Computed values

Mg2Cd2S3Se (space group R3m, No. 160) by PBEsol+D3 → m_e* 0.17 m_e